Computed values

According to v2-sregTM, the (110) surface of Zr₂NbPd (P4/mmm, #123) (9.5 Å thick film) has a density of states within about 0.2 eV of the Fermi level of 1.228 states/eV per atom.

At the MS-PBEl level, the (101) surface of MgPd5Al4 (P4/mmm) (8.9 Å film) shows a density of states within about 0.2 eV of the Fermi level of 0.388 states/eV per atom.